{"compound": "tetragonal Y-Zr-Al compound YZr2Al", "space_group": "#123", "method": "DFT (PBEsol)", "atomic volume [A^3/atom]": 21.8}
{"compound": "trigonal MgSc2GeO6", "space_group": "#164", "system": "biaxially strained by +0.8% in the (0001) plane", "method": "GAM", "lowest Γ-point phonon frequency excluding acoustic modes (imaginary reported as negative) [1/cm]": 26.50}
{"compound": "tetragonal yttrium nickel mercury germanide (YNiHgGe2)", "space_group": "#119", "system": "ε_biax = +2.25% in the (001) plane, all other strains zero", "method": "r2SCAN+rVV10", "calculated band gap Eg [eV]": 0.00}
{"compound": "rhombohedral BaB2GeO6", "space_group": "#148", "method": "HLE16", "remark": "doubtful", "hole effective mass mh* harmonically averaged over directions [m0]": 3.437}
{"compound": "Zr4Mo4Al3Ga", "space_group": "Amm2", "method": "PET-OMat-S (machine-learned potential)", "remark": "without LO-TO splitting", "maximum zone-center phonon frequency (no LO-TO splitting) [1/cm]": 358}
{"compound": "monoclinic Cu2HgSiS4", "space_group": "#7", "system": "sheared by +3% between the [001] and [010] axes", "method": "hybrid DFT (HSE06)", "average nearest-neighbour interatomic distance [Å]": 2.235, "shortest Hg–neighbor distance in the first coordination shell [Å]": 2.529, "maximum first-shell Hg–neighbour separation r_max [Å]": 2.563}
{"compound": "trigonal strontium tin vanadium oxide (SrSnV2O8)", "space_group": "#164", "method": "DFT (r2SCAN)", "D_calc [g/cm^3]": 3.929, "average nearest-neighbour interatomic distance [Å]": 1.799, "cell parameter a [Å]": 5.565, "unit-cell parameter c [Å]": 6.874, "average distance from the Sn site to its 6 nearest neighbors [Å]": 2.032}
{"compound": "trigonal strontium lead telluride (SrPb2Te3)", "space_group": "#164", "method": "rev-vdW-DF2", "bulk modulus B [GPa]": 39}
{"compound": "trigonal Sn4TiS4Se6", "space_group": "#156", "system": "ε_biax = +2.25% in the (0001) plane, all other strains zero", "method": "r2SCAN+D3(BJ)", "E(ε) − E(0) [meV per atom]": 11.29, "mean in-plane normal stress in the tension-positive convention [GPa]": 3.152}
{"compound": "Zr2Ti2GeSi", "space_group": "P4mm", "method": "MACE-MPA-0 (machine-learned potential)", "remark": "without LO-TO splitting", "maximum zone-center phonon frequency (no LO-TO splitting) [1/cm]": 305}
{"compound": "tetragonal V-Cr-Fe compound V4CrFe", "space_group": "#123", "method": "PET-OMAD-S (machine-learned potential)", "atomic volume [A^3/atom]": 12.0}
{"compound": "rhombohedral In4NP2As", "space_group": "#160", "system": "under an applied pressure of 4 GPa", "method": "hybrid DFT (HSE06)", "mean density of states in a window of roughly ±0.2 eV centred on EF [states/eV per atom]": 0.041}
{"compound": "trigonal iron gallium oxide (FeGa2O4)", "space_group": "#164", "method": "rVV10", "D_calc [g/cm^3]": 5.220, "average nearest-neighbour interatomic distance [Å]": 1.914, "cell parameter a [Å]": 3.186, "average distance from the Fe site to its 6 nearest neighbors [Å]": 2.137}
{"compound": "tetragonal LiCu2SbS4", "space_group": "#121", "method": "SevenNet-l3i5 (machine-learned potential)", "elastic tensor component C44 [GPa]": 21.24, "highest Γ-point phonon frequency of the simulation cell [1/cm]": 356.2, "mixing enthalpy with respect to I-42m Cu3SbS4 and I-42m Li3SbS4 [meV per atom]": -2.924, "Voigt-Reuss-Hill Poisson ratio ν_VRH": 0.353, "isotropic aggregate VP [km/s]": 4.329, "isotropic aggregate VS [km/s]": 2.065}
{"compound": "Ca2TaO3", "space_group": "C2/m", "system": "on the lattice of Ca2VO3", "method": "HSEsol", "remark": "doubtful: a missing or small moment may come from starting with too little spin, or none", "calculated band gap Eg [eV]": 0.00}
{"compound": "hexagonal titanium tantalum indium carbide (TiTaInC)", "space_group": "#187", "system": "fixed TiVInC cell", "method": "DFT (PBEsol)", "mean density of states in a window of roughly ±0.2 eV centred on EF [states/eV per atom]": 0.307}
{"compound": "Mg2LaZn2", "space_group": "I4/mmm", "system": "-2% biaxial strain in the (110) plane", "method": "TM", "atomic volume [A^3/atom]": 21.7}
{"compound": "hexagonal Hf2GeN", "space_group": "#194", "method": "DFT-LDA", "mean density of states in a window of roughly ±0.2 eV centred on EF [states/eV per atom]": 0.366}
{"compound": "HgInPTe", "space_group": "R3m", "system": "+3% biaxial strain in the (10-10) plane", "method": "HSE12s", "E(ε) − E(0) [meV per atom]": 16.00, "mean in-plane normal stress in the tension-positive convention [GPa]": 2.793}
{"compound": "tetragonal ordered Hg2Se0.5S0.5Po", "space_group": "#82", "method": "hybrid DFT (HSE06)", "formation energy per atom [eV per atom]": -0.20}
{"compound": "tetragonal zinc cobalt nitride (Zn3CoN)", "space_group": "#123", "method": "DFT-LDA", "mean density of states in a window of roughly ±0.2 eV centred on EF [states/eV per atom]": 0.452, "electron spin polarization in an energy window around EF [%]": -2.08, "max. atomic spin moment ms [μ_B]": 0.419}
{"compound": "trigonal selenium", "space_group": "#152", "system": "uniaxial strain ε = +0.75% along [1-100]", "method": "rVV10", "remark": "doubtful: it relaxed to a cell whose proportions differ from the given one's by over 8%", "E(ε) − E(0) [meV per atom]": 0.089, "σ (uniaxial, tension positive) [GPa]": 0.141}
{"compound": "monoclinic PbBe3TeSSe2", "space_group": "#8", "method": "DFT (PBEsol)", "average electron effective mass [m0]": 0.42}
{"compound": "AlBAs2", "space_group": "P-4m2", "system": "-0.75% biaxial strain in the (001) plane", "method": "PBEsol+D3(BJ)", "atomic volume [A^3/atom]": 17.4}